Crystal; Space group; System; Method; Remark; Result; lab value
potassium cadmium mercury antimonide (KCd2Hg2Sb3); R-3m; -; PET-MAD-S 1.6 (machine-learned potential); without LO-TO splitting; highest zone-center phonon 144 cm-1; -
Mg-In-Ga compound Mg4In4Ga; Cm; -; PET-OMAD-S (machine-learned potential); -; volume 22.3 Å³/atom; -
niobium cadmium iodide (NbCdI4); C2/m; -; r2SCAN+D3(BJ); -; "shortest distance from Cd to its first shell of neighbours 3.035 Å; longest distance from Cd to its first shell of neighbours 3.070 Å"; -
vanadium tungsten germanide (VWGe4); C2/m; -0.8% biaxial strain in the (100) plane; GGA-PBEsol; -; volume 14.5 Å³/atom; -
Fe2Co2Cu5Au3; Cm; -1% biaxial strain in the (001) plane; MACE-MPA-0 (machine-learned potential); -; "energy relative to the unstrained cell 1.282 meV/atom; mean in-plane stress, positive in tension -1.565 GPa"; -
In6AlAs2P5; Cm; -; LDA; -; computed band gap 0.46 eV; -
lithium aluminum selenide (LiAlSe2); I-42d; -; GGA-PBEsol; -; electron effective mass 0.40 m_e; -
lead mercury sulfide (PbHgS2); P4/mmm; -; r²SCAN; -; density of states within about 0.2 eV of the Fermi level 0.284 states/eV per atom; -
CaF2; P63/mmc; at 4 GPa; HSE; -; "lattice constant a 3.851 Å; lattice constant c 5.474 Å; density 3.688 g/cm³; mean distance to the nearest neighbour 2.352 Å; shortest distance from F to its first shell of neighbours 2.223 Å; longest distance from F to its first shell of neighbours 2.737 Å"; CaF2 (fluorite, Fm-3m) at ambient pressure: density 3.179 g/cm³ (at STP)
MnAlBSnO6; R3; on the lattice of HgAlBSnO6; r²SCAN; -; magnetic moment 0.50 μB/atom; -
potassium scandium thallium chloride (K2ScTlCl6); R3; R3 order with 80% unlike pairs; GGA-PBEsol; doubtful; electron effective mass 3.92 m_e; -
ordered In0.2Ga0.8As0.6P0.4; R3m; -; PET-OMat-S (machine-learned potential); -; formation energy -0.31 eV/atom; -
rhombohedral Gd6UO12; -; -; HSE; -; computed band gap 3.41 eV; -
strontium gold copper germanide (SrAuCuGe2); I-4m2; -; HSE; -; density of states within about 0.2 eV of the Fermi level 0.255 states/eV per atom; -
Pb2Mg6Se4Te3S; Fmm2; -2% biaxial strain in the (001) plane; r²SCAN; doubtful; hole mass (harmonic mean over directions) 1.951 m_e; -
niobium titanium molybdenum sulfide (NbTiMoS6); P3m1; -1% biaxial strain in the (0001) plane; r2SCAN+D3(BJ); -; "lattice constant a 3.243 Å; lattice constant c 18.15 Å; density 4.310 g/cm³; mean distance to the nearest neighbour 2.425 Å; shortest distance from Ti to its first shell of neighbours 2.407 Å; longest distance from Ti to its first shell of neighbours 2.409 Å"; -